Computed values

* NZr6(2-1-12) surface (P-31m): r2SCAN meta-GGA work function 3.2 eV